hexagonal aluminum nitride (AlN) in P6_3mc, no. 186, hexagonal wurtzite, shear plane (11-20), shear direction [0001], cell otherwise free to deform
functional: GGA-PBEsol
remark: not checked against measurements; in r2SCAN an instability sets in before the peak
shear strain (engineering) at peak stress: 28 %

P replacing one S atom in isolated 1L puckered SnS
functional: rev-vdW-DF2
remark: an unsure charge correction; such values missed their lab check
(+/2+) defect level above the top of the valence band: -0.51 eV
(+/2+) defect level below the bottom of the conduction band: 2.01 eV
vacuum-referenced (+2/+1) charge transition level: -5.30 eV

substitutional Cl at a site 3.0 Å below the Ru(10$\bar{1}$0) surface
functional: rev-vdW-DF2
perpendicular height of chlorine measured from the outermost atoms of the clean surface: -3.51 angstrom
displacement Δr of Cl from its nominal lattice site: 0.51 angstrom
minimum Cl–Ru interatomic distance: 2.37 angstrom
Bader charge on Cl: -0.43 e
largest shift in a host atom's position: 0.08 angstrom

subsurface interstitial F under the stepped Mo(321) surface, the most weakly bound atom of an adsorbed layer of 5.4 F atoms/nm² (3 per cell), with the others left on the surface, most stable site up to 2.15 Å deep
functional: BEEF-vdW on rescaled rev-vdW-DF2 geometries
remark: the same calculation in rev-vdW-DF2 missed its lab check on pure metals
energy relative to the F adatom: 5.44 eV